DFT results

[optB88-vdW//rev-vdW-DF2] CH₂OH on the Al/Ni-terminated (110) surface of NiAl (remark: the same calculation in rev-vdW-DF2 missed its lab check): formation energy E_f with respect to gaseous CH₄, H₂O and H₂ = 1.26 eV
[B2GP-PLYP-D3(BJ)//ωB97X-D3(BJ)] gaseous Cu(O2CH)2, name: bis(formato)copper (remark: not checked against measurements): vertical ionization energy = 9.86 eV, adiabatic ionization energy = 9.58 eV
[r²SCAN-D4//ωB97X-D3(BJ)] gaseous Hf(CF3)(OMe)3, name: trimethoxo(trifluoromethyl)hafnium (remark: not checked against measurements; the ion is at best metastable): vertical detachment energy of the anion = 1.47 eV
[ωB97X-D3(BJ)] the transition state of the gas-phase protolysis MoCl5 + H2O2 → Mo(OOH)Cl4 + HCl, doublet path: H···Cl separation in the nascent bond = 1.44 Å, Mayer bond index for the forming H-Cl bond = 0.65
[r²SCAN + Boltzmann transport with a constant relaxation time] cubic HgPd [#198], DFT-r2SCAN optimised crystal structure (remark: this method missed its lab check on Hall coefficients for a constant mean free path): weak-field ordinary Hall coefficient at 295 K = -0.737 ×10⁻¹⁰ m³/C
[transition-state theory on optB88-vdW//r²SCAN+rVV10] amorphous SiO2 with 4.1 OH per nm², reaction O-H* + HfI4 → O-HfI3* + HI, 1.45 nm² cell, gas at 10 Pa (remark: not checked against measurements; one patch of a glass that a learned potential made; the slab has a lower form): Arrhenius activation energy for product desorption into the gas phase at 250 °C = 0.29 eV, common logarithm of k_des in s⁻¹ for the volatile product at 250 °C = 12.4
[r²SCAN] single interstitial Mo atom in a-GeSe₂, total charge +3, EF halfway between the band edges, sample mean over cells with the metal at each cell's lowest-energy site (remark: not checked against measurements; a learned potential made the glass; the guest binds to a flaw of the glass in some cells; the glass settled further in some cells; charge or spin leaves the guest in some cells): E_sol vs. bulk Mo = 2.18 eV, dissolution energy with respect to a free Mo atom = -3.43 eV
[r²SCAN] amorphous InGaZnO_x (In/Ga/Zn molar ratio 2/1/1), O atom (of a hydroxyl; neighbours Zn at 2.06 Å (which has 5 O), Ga at 2.08 Å (5 O), In at 2.12 Å (6 O); H at 0.997 Å; 1.0 Å from the defect) at interstitial H (charge +1; as a hydroxyl; nearest metals Zn at 2.5 Å, Ga at 2.5 Å, In at 2.6 Å, Ga at 2.7 Å and In at 2.8 Å) (remark: such values missed their lab check; a learned potential made the glass): NQCC C_Q for ¹⁷O = -4.35 MHz, EFG asymmetry parameter η = 0.22
[r²SCAN] amorphous Ga-Zn-O with Ga:Zn = 5:1, Zn atom (neighbours O at 1.97, 1.97, 2.01 and 2.13 Å; H at 1.83 Å; nearest metal Ga at 2.85 Å; 1.83 Å from the defect) at interstitial H (charge 0; as H on metal; nearest metals Zn at 1.8 Å, Zn at 2.3 Å, Ga at 2.5 Å, Ga at 2.9 Å and Ga at 3.1 Å) (remark: a learned potential made the glass; this form is never the stable one in HSE06): spin-up minus spin-down s-electron count in the atomic PAW sphere = -0.007 electrons, p-orbital spin population in the atom's PAW sphere = 0.004 electrons, nd↑ − nd↓ in the atom's PAW sphere = 0.052 electrons
[PBEsol (partly with r²SCAN force constants) + T-matrix] zinc blende AlSb, Zn_Al defect, charge state -1 (remark: not checked against measurements; the defect's scattering is probably a little low; a weak resonance can come from the cell's size): frequency of resonant phonon scattering = 1.4 THz
[r²SCAN+rVV10] a-HfO₂ with a surface OH coverage of 6.7 per nm², inhibitor layer of butylamine (bound by BuNH2 + OH* → C4H10N* + H2O), 1.19 nm² supercell (remark: this method missed its lab check on layers' densities and losses; one patch of a glass that a learned potential made; the full layer is unfavourable at 200 °C and 100 Pa): saturation coverage, until sites run out or further molecules gain over 0.5 eV less than the first = 4.2 molecules per nm²
[rev-vdW-DF2] CH₂N* → HCN* + H* on the Si-terminated tetragonal WSi₂(112) surface (remark: this method missed its lab check; the barrier may be too low, as DFT didn't follow the whole path): Ea from the adsorbed reactant = 1.31 eV
[r²SCAN+rVV10 on rescaled rev-vdW-DF2 geometries] Si in place of one Al atom 5.3 Å below the Al-terminated Al3Ta(110) surface (remark: the same calculation in rev-vdW-DF2 missed its lab check on pure metals): substitution energy of Si for Al relative to bulk Si and bulk Al = 0.30 eV
[optB86b-vdW on r²SCAN geometries] cubic RuTi [#221], Cu diffusion via vacancies, replacing ruthenium, with a ruthenium-site vacancy as its partner (remark: not checked against measurements): binding energy of the solute–vacancy pair (positive values mean binding) = 0.03 eV
[r²SCAN+rVV10] Au(111) substrate with a pseudomorphic Ti coating, 3-monolayer film: work function (WF) = 4.15 eV, shortest interfacial bond length to substrate Au = 2.77 Å, top-layer spin magnetic moment per atom (Hirshfeld, absolute value) = 1.28 Bohr magnetons, top-layer d-band center, εd − EF = 1.25 eV
[r²SCAN+rVV10//rev-vdW-DF2] CH2C(O)CHNC adsorbed on Cu(111) (remark: the same calculation in rev-vdW-DF2 missed its lab check): formation energy w.r.t. CH₄(g) + NH₃(g) + H₂O(g) + H₂(g) = 7.51 eV
[RPBE//rev-vdW-DF2] SiBrI₃ adspecies on the Si termination of Mo₃Si(110) (remark: the same calculation in rev-vdW-DF2 missed its lab check): binding energy to the surface (negative if bound) = -0.87 eV, formation energy w.r.t. HBr(g) + SiH₄(g) + HI(g) + H₂(g) = -3.26 eV
[r²SCAN+rVV10//rev-vdW-DF2] decomposition of surface-bound CCCC to 2 surface-bound C2 fragments on the Ru(0001) facet (remark: the same calculation in rev-vdW-DF2 missed its lab check; the barrier may be too low, as DFT didn't follow the whole path): Ea from the adsorbed reactant = 1.23 eV
[LDA] wurtzite GaN with Sr on 8.33% of the cation sites and Zr on 8.33% of the cation sites, stress-free, one quasi-random Ga40Sr4Zr4N48 cell, lowest unconstrained path found for polarization reversal in 48 formula units (remark: not checked against measurements): ferroelectric switching energy barrier = 92.6 meV per formula unit
[GGA-PBEsol] clean, 2×1-reconstructed (001) face of silicon, band of the rock of GeH3 bonded to Si (mixed with the motion of the slab's own bonds; 2 modes per cell) at the reacting site after the step GeH4(g) → GeH3* + H* (at the two atoms of one dimer (bare Si and bare Si)), cell area 2.4 nm² (remark: the product may have lower forms): harmonic vibrational frequency (intensity-weighted average) = 457 cm⁻¹
[PBE0-D3(BJ)//ωB97X-D3(BJ)] gas-phase TiBr₄ + SiCl₃ abstraction product complex before separation into TiBr₃ and SiBrCl₃, doublet state (remark: not checked against measurements): enthalpy change from the free reactants at 298 K = -106.1 kJ mol⁻¹
[r²SCAN] Cu substituting for Si at the Σ5 (310)[001] symmetric tilt grain boundary in fluorite NiSi2, substituting for Si 1.2 Å from the boundary plane, one solute atom per 0.92 nm² (remark: not checked against measurements): bulk-to-segregation-site energy difference for the solute, substitutional in bulk NiSi₂ as reference (negative = exothermic segregation) = 0.42 eV
[r²SCAN+rVV10] (10-10) face of AlN whose topmost Al atoms each carry one NH₂ and whose topmost N atoms each carry one H, gain peak (mostly the symmetric N-H stretch of hydrogen-bonded NH2 bonded to Al) in the infrared difference spectrum (after less before, reacting groups only, field normal to the surface, 20 cm-1 line width) of the step N-H* + Hf(NMe2)4 → N-Hf(NMe2)3* + HNMe2, cell area 0.9 nm² (remark: noisy force constants; the product may have lower forms): wave number (harmonic) = 3437 cm⁻¹
[r²SCAN+rVV10] OH/NH-covered β-Si₃N₄(0001), with 6.0 OH nm⁻² and 6.0 NH nm⁻², reaction O-H* + MoOF4 → O-MoOF3* + HF, 1.50 nm² supercell (remark: this method missed its lab check on barriers; from a constrained structure, not a true saddle; the slab has a lower form): transition-state energy referenced to the reactants at infinite separation = -0.02 eV
[LDA on r²SCAN+rVV10 geometries] vacuum-separated Hf₀.₅Zr₀.₅O₂ (-111) slab containing 6 cation layers and constructed from the monoclinic structure (space group P21/c), Hf and Zr in alternate planes, bare, doped with 2 Y for Hf and 1 O vacancy per 44 Å² cell, dopants in the middle layers (remark: not checked against measurements): solution energy relative to bixbyite Y₂O₃ and monoclinic HfO₂ = 0.667 eV per Y, magnitude of the dopant-induced change in the vacuum potential step across the slab = 0.39 eV
[rev-vdW-DF2] the reaction CH3NH2* → CH3* + NH2* on Si-terminated TaSi2(10-12) (remark: this method missed its lab check): Ea from the adsorbed reactant = 1.73 eV, transition-state energy relative to the gas-phase reactant = 0.68 eV
[TASK on r²SCAN+rVV10 geometries] As-doped 2H-WS₂ (P63/mmc) with 2.08% of S sites substituted (7.7×10²⁰ cm⁻³), neutral dopants periodically arranged in the layered bulk, cell fixed to the undoped r2SCAN+rVV10 one, spin-orbit interaction omitted (remark: not checked against measurements): ΔEV on doping (host-core aligned) = 0.090 eV, band-unfolding weight of the VBM state = 97 %, projection of the VBM state onto As = 2.1 %, shift of the conduction band minimum on doping, referenced to the host atomic cores = 0.016 eV, retained spectral weight at the conduction band minimum (CBM) = 96 %, atom-projected weight of As at the conduction band edge EC = 0.1 %
[PBEsol ΔSCF on HSE06 geometries] Si₃N₄/Al₀.₂₅Ga₀.₇₅N system (polar Al₀.₂₅Ga₀.₇₅N orientations), N atom (bonded to 3 Si at 1.71 to 1.80 Å; 0.0 Å from the defect's centre; 3.2 Å into the amorphous Si3N4 from the interface at the metal face (0001) of Al0.25Ga0.75N) at an N dangling bond (backed by two Si) (charge -1; 3.2 Å into the amorphous Si3N4 from the interface at the metal face (0001) of Al0.25Ga0.75N) in a stack (remark: atoms' shifts narrowly missed their lab check; one small model of the interface; the defect has rebonded away from its first site): N 1s binding energy shift with respect to the same atom without the defect = -0.92 eV, initial-state term of ΔEB(N 1s) relative to the same atom in the defect-free model = -0.60 eV, final-state (screening) contribution to the N 1s binding energy shift relative to the same atom in the defect-free structure = -0.32 eV
[RPBE//rev-vdW-DF2] surface reaction NH₃(ads) + Br(ads) → NH₂(ads) + HBr(ads) on Mo(111): activation energy relative to the separately adsorbed reactants = 2.05 eV
[PBE0-D3(BJ)//ωB97X-D3(BJ)] dipolar dissociation (DD) channel e⁻ + BFI₂ → F⁻ + [BI₂]⁺ + e⁻ (gas phase) (remark: not checked against measurements): thermochemical threshold at 0 K = 10.39 eV
[HSE] β-Ga₂O₃, Mg_Ga defect, charge +1, spin 1, on the Ga site with 6 O at a mean 2.00 Å, about C1 symmetry, nucleus: Ga with 4 O at 1.82 to 1.90 Å, 4.3 Å from the atom with the most spin, mean of 2 alike (remark: the isotropic part lacks core polarization): gallium-69 contact hyperfine constant = -21.0 MHz, b(⁶⁹Ga) (axial hf term, A∥ = a + 2b) = 0.35 MHz
[optB88-vdW//rev-vdW-DF2] surface step SiH₃N(CH₃)₂(ads) → SiH₂N(CH₃)₂(ads) + H(ads) on CsCl-structured RuSi(110) with mixed Ru/Si termination (remark: the same calculation in rev-vdW-DF2 missed its lab check; the saddle has no imaginary mode on a rigid slab; it probably has a faster way to split): Ea from the adsorbed reactant = 0.11 eV, transition-state energy relative to the gas-phase reactant = -1.83 eV